Calculated properties

formula & symmetry & functional & computed least direct gap [eV] \\
\hline
Li$_{4}$BrF$_{3}$ & P$\bar{6}$2c & HSE06 hybrid DFT & 6.66 \\
Lu$_{4}$N$_{2}$Se$_{3}$ & C2/m & HSE06 hybrid DFT & 2.36 \\